First-principles data

At the PBEsol level, Br12 Cd1 Cs4 Pb3 [Im3̄m, #229] (remark: doubtful: the cell and its end members may not have kept one structure) shows a mixing energy relative to CsPbBr₃ and CsCdBr₃ in the Pm3̄m structure of 4.058 meV atom⁻¹.